First-principles data

## Ca2GeSiO6 (P2_1/c, No. 14)
DFT-HSE06 results
calculated min. direct gap: 4.71 eV